* YReB4 (Pbam): r2SCAN+rVV10 net magnetic moment 0.00 μB/atom
* Sr5O4 (I4/m): r2SCAN net magnetic moment 0.00 μB/atom
* Zr5S2 (C2/c): r2SCAN+rVV10 net magnetic moment 0.00 μB/atom
* TaMnPd6 (P4/mmm): r2SCAN (remark: the magnetic order is undecided) net magnetic moment 0.58 μB/atom
* TbTiPH (P4/nmm): r2SCAN (remark: 4f moments left out; the magnetic order is undecided) net magnetic moment 0.00 μB/atom
* AgIn16Ga15Sb32 (I-4m2): r2SCAN+rVV10 net magnetic moment 0.00 μB/atom
* Pt2Ge (I4/mmm): r2SCAN net magnetic moment 0.00 μB/atom
* Sc2GeSe (I41/amd): r2SCAN+rVV10 net magnetic moment 0.00 μB/atom
* Ni2GeO4 (Fd-3m): r2SCAN+U+rVV10 net magnetic moment 0.00 μB/atom
* germanium selenide (Cmcm): r2SCAN+D4 net magnetic moment 0.00 μB/atom
* Na2Zn2Se3 (C2/c): r2SCAN net magnetic moment 0.00 μB/atom
* Gd2Mo4O15 (P-1): r2SCAN (remark: the magnetic order is undecided) net magnetic moment 0.00 μB/atom
* RbIr2Sb2 (I4/mmm): r2SCAN net magnetic moment 0.00 μB/atom
* CaCu6Ge2 (P4/mmm): r2SCAN net magnetic moment 0.00 μB/atom
* Sc10In3Sb3 (P-62m): r2SCAN (remark: the magnetic order is undecided) net magnetic moment 0.08 μB/atom
* CuGe2Sb3 (Cc): r2SCAN net magnetic moment 0.00 μB/atom